{"formula": "ordered Hf0.5Zr0.5O2", "sg": "Pc", "case": "defect pair of hafnium-site strontium and oxygen-site carbon (Sr_Hf–C_O), polar orthorhombic phase, Hf and Zr in alternate (001) planes, charge +1, spin 1/2, on the O site with 2 Hf and 2 Zr at a mean 2.19 Å, about C1 symmetry, nucleus: Sr with 7 O at 2.26 to 3.08 Å, part of the defect, 3.13 Å from the atom with the most spin", "xc": "DFT-HSE06", "remark": "this charge is never the stable one", "nuclear quadrupole coupling constant of ⁸⁷Sr [MHz]": 103, "EFG asymmetry (Vxx − Vyy)/Vzz": 0.54, "∫(ρ↑ − ρ↓) dV over the atom's Voronoi cell [electrons]": -0.001, "d-orbital spin population in the atom's PAW sphere [electrons]": -0.001}